AlF insertion into H3Ge-F / CCSD(T) at the basis limit / binding energy of the complex: 25.86 kJ/mol / insertion barrier: 14.87 kJ/mol / reaction energy: -215.77 kJ/mol
SiFCl + H3Ge–OSiH3 insertion reaction / OrbMol (a learned potential, on PBE0 structures) / binding energy of the complex: 51.16 kJ/mol / insertion barrier: -14.14 kJ/mol / reaction energy: -226.48 kJ/mol
the insertion of AlCl into H3CH2Si-NHSiH3 / CCSD(T) at the basis limit / binding energy of the complex: 23.79 kJ/mol / insertion barrier: 73.55 kJ/mol / reaction energy: -107.94 kJ/mol
GeHF + H3Si–NH2 insertion reaction / CCSD(T) at the basis limit / binding energy of the complex: 72.75 kJ/mol / insertion barrier: 39.15 kJ/mol / reaction energy: -85.71 kJ/mol